Computed values

Aniline adsorbed on amorphous Si3N4 with 4.3 NH2 and 4.3 NH per nm² (1.16 nm² cell) was studied in transition-state theory on ωB97M-V//r2SCAN+rVV10 (remark: not checked against measurements; one patch of a glass that a learned potential made; the reference surface relaxed to a lower form; the slab has a lower form), where its activation energy of non-dissociative desorption at 250 °C (Arrhenius) equals 0.80 eV, its log10(k_des/s⁻¹) for molecular desorption at 150 °C equals 7.6, its log10(k_des/s⁻¹) for molecular desorption at 250 °C equals 9.4, its log10(k_des/s⁻¹) for molecular desorption at 350 °C equals 10.7 and its log10(k_des/s⁻¹) for molecular desorption at 450 °C equals 11.5.
MoCl5 adsorbed on a full inhibitor layer of p-toluidine (bound by toluidine → C7H8N* + ½ H2; 2.0 per nm²), less one molecule per cell, on bare W(110) (1.48 nm² cell) was studied in transition-state theory on rev-vdW-DF2//r2SCAN+rVV10 (remark: not checked against measurements; with estimated vibrations), where its activation energy of non-dissociative desorption at 400 °C (Arrhenius) equals 6.99 eV, its log10(k_des/s⁻¹) for molecular desorption at 250 °C equals -48.7, its log10(k_des/s⁻¹) for molecular desorption at 400 °C equals -33.7 and its log10(k_des/s⁻¹) for molecular desorption at 550 °C equals -24.2.
Tricarbonyl(trimethylenemethane)ruthenium adsorbed on a full inhibitor layer of trimethoxy(propyl)silane (bound by Si(nPr)(OMe)3 + H* → SiC5H13O2* + CH4O; 1.8 per nm²) on TiN(111) covered by a complete O layer continuing the N sublattice, with H on one third of the O atoms (supercell area of 1.62 nm²) was studied in transition-state theory on r2SCAN+rVV10 (remark: not checked against measurements; with estimated vibrations), where its activation energy of non-dissociative desorption at 250 °C (Arrhenius) equals 0.53 eV, its base-10 logarithm of the Arrhenius A factor for non-dissociative desorption in s⁻¹ at 250 °C equals 17.6, its log10(k_des/s⁻¹) for molecular desorption at 150 °C equals 11.2 and its log10(k_des/s⁻¹) for molecular desorption at 250 °C equals 12.4.
Butanethiol adsorbed on (101) face of α-cristobalite (SiO2) bearing 4.9 single silanol groups per square nanometer (supercell area of 1.63 nm²) was studied in transition-state theory on ωB97M-V//r2SCAN+rVV10 (remark: not checked against measurements), where its activation energy of non-dissociative desorption at 250 °C (Arrhenius) equals 0.56 eV, its log10(k_des/s⁻¹) for molecular desorption at 150 °C equals 10.8, its log10(k_des/s⁻¹) for molecular desorption at 250 °C equals 12.1 and its log10(k_des/s⁻¹) for molecular desorption at 350 °C equals 12.9.
Within transition-state theory on r2SCAN+rVV10, (cyclopentadienyl)tris(dimethylamido)hafnium adsorbed on a full inhibitor layer of butyl(dimethylamino)dimethylsilane (bound by SiMe2(nBu)(NMe2) + H* → SiC6H15* + C2H7N; 2.5 per nm²) on a-HfO2 (6.7 OH/nm²) (supercell area of 1.19 nm²) (remark: not checked against measurements; one patch of a glass that a learned potential made; with estimated vibrations) is found to have an activation energy of non-dissociative desorption at 250 °C (Arrhenius) of 0.64 eV, a base-10 logarithm of the Arrhenius A factor for non-dissociative desorption in s⁻¹ at 250 °C of 19.1, a log10(k_des/s⁻¹) for molecular desorption at 150 °C of 11.5 and a log10(k_des/s⁻¹) for molecular desorption at 250 °C of 13.0.
Within transition-state theory on r2SCAN+rVV10, tetrakis(dimethylamido)hafnium adsorbed on a full inhibitor layer of trimethoxy(propyl)silane (bound by Si(nPr)(OMe)3 + H* → SiC5H13O2* + CH4O; 1.6 per nm²) on amorphous Ta2O5 with 4.7 OH per nm² (1.27 nm² cell) (remark: not checked against measurements; one patch of a glass that a learned potential made; the slab has a lower form; with estimated vibrations) is found to have an activation energy of non-dissociative desorption at 250 °C (Arrhenius) of 0.79 eV, a base-10 logarithm of the Arrhenius A factor for non-dissociative desorption in s⁻¹ at 250 °C of 19.1, a log10(k_des/s⁻¹) for molecular desorption at 150 °C of 9.7, a log10(k_des/s⁻¹) for molecular desorption at 250 °C of 11.5 and a log10(k_des/s⁻¹) for molecular desorption at 350 °C of 12.7.
Within transition-state theory on HSE06-D3(BJ)//r2SCAN+rVV10, MoO2Cl2 adsorbed on a full inhibitor layer of (dimethylamino)trimethylsilane (bound by SiMe3(NMe2) → SiC4H12N* + CH3*; 0.9 per nm²) on clean amorphous Al2O3 (supercell area of 1.11 nm²) (remark: not checked against measurements; one patch of a glass that a learned potential made; with estimated vibrations) is found to have an activation energy of non-dissociative desorption at 400 °C (Arrhenius) of 1.55 eV, a log10(k_des/s⁻¹) for molecular desorption at 250 °C of 4.0, a log10(k_des/s⁻¹) for molecular desorption at 400 °C of 7.3 and a log10(k_des/s⁻¹) for molecular desorption at 550 °C of 9.4.
Bis(2,4-dimethylpentadienyl)ruthenium adsorbed on a full inhibitor layer of bis(dimethylamino)dimethylsilane (bound by SiMe2(NMe2)2 → SiC6H17N2* + ½ H2; 1.9 per nm²), less one molecule per cell, on bare Ru(0001) (1.57 nm² cell) was studied in transition-state theory on r2SCAN+rVV10 (remark: not checked against measurements; with estimated vibrations), where its activation energy of non-dissociative desorption at 250 °C (Arrhenius) equals 1.10 eV, its base-10 logarithm of the Arrhenius A factor for non-dissociative desorption in s⁻¹ at 250 °C equals 19.7, its log10(k_des/s⁻¹) for molecular desorption at 150 °C equals 6.5, its log10(k_des/s⁻¹) for molecular desorption at 250 °C equals 9.0 and its log10(k_des/s⁻¹) for molecular desorption at 350 °C equals 10.7.
Bis(ethylcyclopentadienyl)ruthenium adsorbed on Cu(111) (clean surface) (supercell area of 0.88 nm²) was studied in transition-state theory on rev-vdW-DF2//r2SCAN+rVV10 (remark: this method missed its lab check on desorption), where its activation energy of non-dissociative desorption at 250 °C (Arrhenius) equals 0.83 eV, its log10(k_des/s⁻¹) for molecular desorption at 150 °C equals 6.8, its log10(k_des/s⁻¹) for molecular desorption at 250 °C equals 8.8, its log10(k_des/s⁻¹) for molecular desorption at 350 °C equals 10.0 and its log10(k_des/s⁻¹) for molecular desorption at 450 °C equals 10.9.
Within transition-state theory on rev-vdW-DF2//r2SCAN+rVV10, MoCl5 adsorbed on a full inhibitor layer of hexanethiol (bound by HexSH → C6H13* + S* + ½ H2; 2.6 per nm²), less one molecule per cell, on Mo(110) (clean surface) (supercell area of 1.54 nm²) (remark: not checked against measurements; its electronic state is in doubt; with estimated vibrations) is found to have an activation energy of non-dissociative desorption at 400 °C (Arrhenius) of 5.77 eV, a log10(k_des/s⁻¹) for molecular desorption at 250 °C of -37.5, a log10(k_des/s⁻¹) for molecular desorption at 400 °C of -25.1 and a log10(k_des/s⁻¹) for molecular desorption at 550 °C of -17.3.
Within transition-state theory on optB88-vdW//r2SCAN+rVV10, MoO2Cl2 adsorbed on a full inhibitor layer of acetic acid (bound by AcOH + OH* → C2H3O2* + H2O; 4.1 per nm²), less one molecule per cell, on a-TiO2 (4.1 OH/nm²) (supercell area of 1.46 nm²) (remark: not checked against measurements; one patch of a glass that a learned potential made; with estimated vibrations) is found to have an activation energy of non-dissociative desorption at 400 °C (Arrhenius) of 0.97 eV, a log10(k_des/s⁻¹) for molecular desorption at 250 °C of 8.5, a log10(k_des/s⁻¹) for molecular desorption at 400 °C of 10.6 and a log10(k_des/s⁻¹) for molecular desorption at 550 °C of 11.9.
Within transition-state theory on r2SCAN+rVV10, tetrakis(dimethylamido)hafnium adsorbed on a full inhibitor layer of aniline (bound by aniline + OH* → C6H6N* + H2O; 4.3 per nm²) on a-InGaZnO4 (6.9 OH/nm²) (supercell area of 1.16 nm²) (remark: not checked against measurements; one patch of a glass that a learned potential made; the slab has a lower form; with estimated vibrations) is found to have an activation energy of non-dissociative desorption at 250 °C (Arrhenius) of 0.74 eV, a base-10 logarithm of the Arrhenius A factor for non-dissociative desorption in s⁻¹ at 250 °C of 19.1, a log10(k_des/s⁻¹) for molecular desorption at 150 °C of 10.3 and a log10(k_des/s⁻¹) for molecular desorption at 250 °C of 12.0.
MoO2Cl2 adsorbed on a full inhibitor layer of acetic acid (bound by AcOH + OH* → C2H3O2* + H2O; 3.4 per nm²) on amorphous WO3 with 4.1 × 10¹⁴ OH/cm² (model of W native oxide) (supercell area of 1.46 nm²) was studied in transition-state theory on ωB97M-V//r2SCAN+rVV10 (remark: not checked against measurements; one patch of a glass that a learned potential made; with estimated vibrations), where its activation energy of non-dissociative desorption at 400 °C (Arrhenius) equals 0.85 eV, its log10(k_des/s⁻¹) for molecular desorption at 250 °C equals 9.6, its log10(k_des/s⁻¹) for molecular desorption at 400 °C equals 11.5 and its log10(k_des/s⁻¹) for molecular desorption at 550 °C equals 12.6.